We ran rev-vdW-DF2 on CdI2-type NiO2 (remark: doubtful: it relaxed to a cell whose proportions differ from the given one's by over 8%) and found that its hole mass (harmonic mean over directions) is 3.396 m_e.
We ran MACE-MPA-0 (machine-learned potential) on hexagonal MoCoMn3Ge3 [P6_322, hexagonal] and found that its formation energy is -0.1 eV/atom.
We ran r²SCAN on Ba3ZnTaNbO9 [P3m1] and found that its computed band gap is 3.6 eV.
When CoPdNi3 [Imm2] (+1.2% uniaxial strain along [001]) is calculated with MACE-MPA-0 (machine-learned potential), the volume is 12 Å³/atom.
We ran LDA on orthorhombic GaHg3Sr4 [Pmm2, orthorhombic] and found that its formation energy is -0.5 eV/atom.
We ran r²SCAN on tetragonal Al5W2Nb [P4/mmm, tetragonal] and found that its reflectance at 589 nm is 54.68 %, its refractive index at 589 nm is 4.321, its extinction coefficient at 589 nm is 3.135, its refractive index at 193 nm is 2.185 and its extinction coefficient at 193 nm is 2.422.
We ran MACE-MPA-0 (machine-learned potential) on hexagonal Al2PtTa6 [P-62m, hexagonal] (remark: without LO-TO splitting) and found that its highest zone-center phonon frequency is 301 cm-1.
We ran AM05 on orthorhombic Al7P3As3Sb [Imm2, orthorhombic] (remark: doubtful) and found that its mean electron effective mass is 0.54 m_e.